Within GGA-PBEsol, Hf11Nb5N16 in I4mm is found to have a volumetric mass density of 12.35 g/cm³, a signed distance to the hull of all other phases (positive above) of 51 meV/atom and a density of states at the Fermi energy of 0.32 per eV per atom.
SrCdGeS4 in Ama2 was studied in r2SCAN+rVV10, where its volumetric mass density equals 3.92 g/cm³, its signed distance to the hull of all other phases (positive above) equals -32 meV/atom and its E_coh per atom equals 3.97 eV/atom. Experimentally, SrCdGeS4 (Ama2) has a density of 3.908 g/cm³ (orthorhombic, X-ray density).
Within r2SCAN+rVV10, CsNb13Bi2 in P4/nmm (no spin) is found to have a volumetric mass density of 7.65 g/cm³, an E_coh per atom of 5.91 eV/atom and a density of states at the Fermi energy of 1.037 per eV per atom.
Within r2SCAN meta-GGA, Ba4O3 in Cmcm is found to have a volumetric mass density of 6.02 g/cm³, a signed distance to the hull of all other phases (positive above) of 279 meV/atom, an E_coh per atom of 4.48 eV/atom and a density of states at the Fermi energy of 0.36 per eV per atom.
ZrSi2 in Cmcm was studied in r2SCAN meta-GGA, where its volumetric mass density equals 4.87 g/cm³, its E_coh per atom equals 5.67 eV/atom and its density of states at the Fermi energy equals 0.213 per eV per atom. When it is measured, the density is 4880 kg/m³ (orthorhombic).
La2W3O12 in C2/c was studied in r2SCAN meta-GGA, where its volumetric mass density equals 6.56 g/cm³, its signed distance to the hull of all other phases (positive above) equals -1 meV/atom and its E_coh per atom equals 6.74 eV/atom. In experiments on it, the density is 6570 kg/m³.
Mg16Hf15RuN32 in P-4m2 was studied in r2SCANh, where its volumetric mass density equals 8.51 g/cm³.
Within r2SCAN+rVV10, Cu4Sn3As in P3m1 is found to have a volumetric mass density of 7.95 g/cm³, an E_coh per atom of 3.72 eV/atom and a density of states at the Fermi energy of 0.332 per eV per atom.
Within r2SCAN meta-GGA, AlAsS4 in P-42c is found to have a volumetric mass density of 2.40 g/cm³, a signed distance to the hull of all other phases (positive above) of 67 meV/atom and an E_coh per atom of 3.57 eV/atom.
Hf6Ru2Pd5Al16 in I4/mmm was studied in r2SCAN meta-GGA, where its volumetric mass density equals 7.99 g/cm³, its signed distance to the hull of all other phases (positive above) equals 0 meV/atom, its E_coh per atom equals 5.18 eV/atom and its density of states at the Fermi energy equals 0.38 per eV per atom.
MgZnO2 in I41/amd was studied in r2SCAN meta-GGA, where its volumetric mass density equals 5.31 g/cm³, its signed distance to the hull of all other phases (positive above) equals 46 meV/atom and its E_coh per atom equals 4.47 eV/atom.
Within r2SCAN meta-GGA, Ba3Y4O9 in R3 is found to have a volumetric mass density of 5.55 g/cm³, a signed distance to the hull of all other phases (positive above) of 11 meV/atom and an E_coh per atom of 6.48 eV/atom.
LiCu5Pt6O12 in P2/m was studied in r2SCAN meta-GGA, where its volumetric mass density equals 9.93 g/cm³, its signed distance to the hull of all other phases (positive above) equals 44 meV/atom, its E_coh per atom equals 4.45 eV/atom and its density of states at the Fermi energy equals 0.12 per eV per atom.
Within r2SCAN meta-GGA, Ti2Al5Si in P-4m2 is found to have a volumetric mass density of 3.55 g/cm³, a signed distance to the hull of all other phases (positive above) of -4 meV/atom, an E_coh per atom of 4.44 eV/atom and a density of states at the Fermi energy of 0.27 per eV per atom.
ZrPdSb in Pnma was studied in r2SCAN meta-GGA, where its volumetric mass density equals 8.97 g/cm³, its signed distance to the hull of all other phases (positive above) equals 29 meV/atom, its E_coh per atom equals 4.92 eV/atom and its density of states at the Fermi energy equals 0.41 per eV per atom.
Zn8Ta7O24(NSO3) in Pm was studied in GGA-PBEsol, where its volumetric mass density equals 6.52 g/cm³ and its signed distance to the hull of all other phases (positive above) equals 124 meV/atom.